| formula | theory | result |
|---|---|---|
| bond scission of adsorbed CH₃C(C)CCH₃ that gives CH₃C(C)CCH₂* and H* on ruthenium (0001) | harmonic transition-state theory on RPBE//rev-vdW-DF2 | log10(kf/s⁻¹) at 200 °C 9.6; log10(kf/s⁻¹) at 300 °C 10.2; log10(kf/s⁻¹) at 400 °C 10.6; log10 of the reverse rate coefficient in s⁻¹ per surface site at 300 °C, for unit coverages of the reacting species 7.7 |
| bond scission of adsorbed SiOH that gives OH* and Si* on molybdenum (110) | harmonic transition-state theory on RPBE//rev-vdW-DF2 | log10(kf/s⁻¹) at 200 °C 0.4; log10(kf/s⁻¹) at 300 °C 2.4; log10(kf/s⁻¹) at 400 °C 3.8; log10 of the reverse rate coefficient in s⁻¹ per surface site at 300 °C, for unit coverages of the reacting species 4.0 |
| reaction Rh(EtCp)(CO)* → Rh(EtCp)* + CO* on Rh(111) | harmonic transition-state theory on RPBE//rev-vdW-DF2 | log10(kf/s⁻¹) at 200 °C 12.0; log10(kf/s⁻¹) at 300 °C 12.1; log10(kf/s⁻¹) at 400 °C 12.2; log10 of the reverse rate coefficient in s⁻¹ per surface site at 300 °C, for unit coverages of the reacting species 10.5 |
| elementary step SiF(ads) + H(ads) → HF(ads) + Si(ads) on Ir(211) | harmonic transition-state theory on RPBE//rev-vdW-DF2 | log10 of the forward rate constant in s⁻¹ at 200 °C, per site at unit coverages -9.4; log10 of the forward rate constant in s⁻¹ at 300 °C, per site at unit coverages -5.3; log10 of the forward rate constant in s⁻¹ at 400 °C, per site at unit coverages -2.5; log10 of the reverse rate coefficient in s⁻¹ per surface site at 300 °C, for unit coverages of the reacting species 11.1 |